{"formula": "orthorhombic NaBe₄P₃", "sg": "Cmcm, no. 63", "case": "element: Na", "xc": "a learned potential, harmonic, on a structure that the potential relaxed and DFT didn't", "lowest zone-center optical phonon frequency (MLIP, imaginary shown as negative) [1/cm]": 106, "ω_max(Γ) (MLIP, no LO-TO splitting) [1/cm]": 635, "MLIP-predicted frequency of the softest cell-doubling mode (negative for an unstable mode) [1/cm]": 75, "imaginary soft-mode frequency from an ML potential (most negative value, 0 if none) [1/cm]": 0, "MLIP maximum phonon frequency [1/cm]": 650, "MLIP-predicted mean phonon wavenumber [1/cm]": 352}
{"formula": "CsMg2InF6", "sg": "Fm-3m", "xc": "HSE06 hybrid DFT", "calculated minimum direct band gap [eV]": 5.32}